transition-state theory on rev-vdW-DF2//r2SCAN+rVV10 (no better than guessing on published processes) predicts that the initial uptake of MoCl5 after the inhibitor 2,2,6,6-tetramethyl-3,5-heptanedione (enol) (100 Pa; a layer with a one-molecule gap in each cell wherever it stays) on adsorbate-free W(110) against non-crystalline Si3N4 with 4.3 NH2 and 4.3 NH per square nanometre (under 10 Pa of precursor) (remark: this method missed its lab check on sticking probabilities; first steps on ideal surfaces, not a film's selectivity; one patch of a glass that a learned potential made; the slab has a lower form; this approach missed its lab check on selectivity; uptake on Si3N4 may be too high; uptake on W(110) may be too high) has an orders of magnitude by which uptake on W(110) is faster than on Si3N4 at 250 °C of 0.0 and an orders of magnitude by which uptake on W(110) is faster than on Si3N4 at 400 °C of 0.5.